{"compound": "Sr3Ir2O7", "space_group": "I4/mmm", "method": "r²SCAN", "average QTAIM atomic volume of Sr [Å³]": 16.2, "average QTAIM atomic volume of Ir [Å³]": 11.4, "average QTAIM atomic volume of O [Å³]": 12.5}
{"compound": "CoNi2Cu2 intermetallic", "space_group": "P-3m1, no. 164", "method": "r²SCAN", "average QTAIM atomic volume of Co [Å³]": 10.5, "average QTAIM atomic volume of Ni [Å³]": 11.0, "average QTAIM atomic volume of Cu [Å³]": 11.1}